DFT results

PET-OMat-S (machine-learned potential) predicts that tetragonal La5As4S (I4/mmm) has a volume per atom of 28.9 Å^3/atom. OFR2 predicts that a v_O^× center in rhombohedral Zr4C2NO (R-3m) (32-atom supercell, referenced to the pure elements) (remark: doubtful: it includes the strain energy of another functional's geometry) has a ΔEf of 4.83 eV. HSE06 gives monoclinic InCuMgTe3 (Cm) a volume per atom of 31.6 Å^3/atom. HISS gives a (0001)-oriented film of Ag3Mg (around 7 angstroms thick, outermost silver swapped out for zinc) a work function φ of 4.28 eV.